First-principles data

Q: What does r2SCAN give for SrOs2P2 (I4/mmm)?
A: The occupation n_5d per Os atom is 7.2, the occupied Os 5d band centre relative to E_F is -3.12 eV, the occupation n_3p per P atom is 3.6 and the occupied P 3p band centre relative to E_F is -4.99 eV.

Task: estimate the r2SCAN+U+rVV10 result for MoIBr3 (#12).
Answer: E_f -0.5 eV per atom

Q: What does r2SCAN give for CaNiAs2 (P4/nmm)?
A: The shortest Ni–As bond length is 2.33 Å, the shortest As–As distance is 2.79 Å and the shortest Ca–As bond length is 3.06 Å.

Task: estimate the r2SCAN result for Ga2Cu3Dy (#191).
Answer: DOS at the Fermi level 0.41 per eV per atom

Task: estimate the r2SCAN+rVV10 shifted to the HSE06 gap result for Np2YK3Te6 (#12).
Answer: calculated absorption onset relative to the band gap 0.23 eV, optical absorption edge at 10 μm⁻¹ (direct transitions only) 2.20 eV and ideal solar cell efficiency for a 0.5 μm thick absorber with direct absorption only 20.6 %

Task: estimate the r2SCAN result for NpGaBaO6 (#149).
Answer: hole eff. mass (ab plane) 8.2 m₀ and hole eff. mass (c direction) 2.5 m₀

Q: What does r2SCAN give for TiHfSbAs (#187)?
A: The mean Hf Bader volume is 14.8 Å3, the mean Ti Bader volume is 11.1 Å3, the mean Sb Bader volume is 30.6 Å3 and the mean As Bader volume is 25.1 Å3.

Q: What does r2SCAN+rVV10 give for AcTeF (#187)?
A: The hull distance is 0.0 meV/atom, the cohesive energy per atom is 5.58 eV per atom, the volumetric mass density is 7.85 g/cm^3 and the formation energy per atom including spin-orbit coupling is -3.164 eV per atom.